Simulation summary

Ti3Si3N8 [R-3m] by PET-OMat-S+D3(BJ) (machine-learned potential) -> heat of formation -1.2 eV atom⁻¹
zirconium oxide (ZrO$_{2}$) [P4$_{2}$/nmc, no. 137], under biaxial strain of +2.4% in the (001) plane by rigid-ion Morse (force field) (remark: doubtful) -> wavenumber of the lowest-lying optical phonon at the Brillouin zone centre (negative if imaginary) 378.5 cm⁻¹
Ni-Ag-In compound Ni$_{2}$AgIn$_{3}$ [Cmmm, no. 65] by LDA -> volume per atom 18 A^3/atom
Cr2Se3O9 [P63/m] by PBE+U -> largest local magnetic moment (spin contribution) 2.920 Bohr magnetons
Au$_{4}$NF [P$\bar{4}$3m, no. 215], 10 GPa by PBEsol (remark: doubtful) -> volume per atom 17 A^3/atom
CdZn$_{2}$SeTe$_{2}$ [Cm, no. 8], under biaxial strain of +2.4% in the (010) plane by PET-OMat-S (machine-learned potential) -> energy difference ΔE with respect to the unstrained lattice 8.587 meV/atom, mean in-plane normal stress in the tension-positive convention 1.895 GPa
manganese zinc selenide (MnZnSe$_{2}$) [P3m1, no. 156], -2.4% (11$\bar{2}$0) biaxial strain, out-of-plane dimension fixed by PBEsol -> calculated energy band gap 0.0 eV
AgScO2 [R-3m], on the lattice of KScO2 by LDA -> average nearest-neighbor distance ⟨d$_{NN}$⟩ 2.253 angstrom, ⟨d⟩ from the Ag site to its 6 NNs 2.650 angstrom